First-principles data

When YTiGe in P4/nmm is calculated with PBEsol+DMFT, the max. long-lived d moment (PM state) is 0.358 Bohr magnetons, the max. instantaneous d moment is 1.667 Bohr magnetons and the quasi-particle mass in units of the bare band mass is 1.254.